optB88-vdW run on triclinic Re2 S1 Se3 (No. 2) finished: calculated lowest direct bandgap = 1.183 eV
HSE06 run on SrSnS2 (P21/m), (001) surface, 11.8 Å film finished: calculated lowest direct bandgap = 0.904 eV
LDA run on Ga5P3As2 (C2), (100) surface, 17.5 Å film finished: calculated lowest direct bandgap = 1.118 eV [experiment: GaP0.6As0.4 (alloy, F-43m): smallest direct gap 2.16 eV (polycrystal, 1e+17 carriers per cm³, 300 K, electroreflectance)]
r2SCAN run on monoclinic Au1 Rb1 S2 Se1(010) surface (No. 15), 12.4 Å film finished: calculated lowest direct bandgap = 2.144 eV
HSE06 run on Ca3W2N6 (I4/mmm), (101) surface, 3.8 Å film finished: calculated lowest direct bandgap = 3.160 eV
SOGGA run on orthorhombic Hg1 Mg2 Te5 Zn2(100) surface (No. 44), 4.4 Å film finished: calculated lowest direct bandgap = 2.220 eV
HSE06 run on Ba1 F4 Mg1, (010) film, about 7 Å thick, with Cl for the outermost F finished: calculated lowest direct bandgap = 4.399 eV
rVV10 run on rhombohedral As1 Bi1 Se3 (No. 160), sheet, 2 layers finished: calculated lowest direct bandgap = 0.477 eV